Simulation summary

gaseous c-C4H2F4, name: 3,3,4,4-tetrafluorocyclobutene
functional: CCSD(T)//ωB97X-D3(BJ)
vertical ionization energy: 12.07 eV
adiabatic electron affinity: -0.04 eV

SiO₂/Si(110) stack, Si atom (bonded to 3 Si at 2.36 to 2.51 Å; 2.1 Å from the defect's centre; 4.4 Å into the Si from the interface) at a Si vacancy (charge 0; 4.8 Å into the Si from the interface) in a stack
functional: PBEsol ΔSCF on HSE06 geometries
remark: atoms' shifts narrowly missed their lab check; one small model of the interface; the frozen core made Si's shifts 12% too large in test molecules
core-level Si 2p binding-energy shift (relative to the same atom without the defect): 0.12 eV
initial-state part of the Si 2p shift (relative to the same atom without the defect): 0.56 eV
final-state (screening) part of the Si 2p shift (relative to the same atom without the defect): -0.44 eV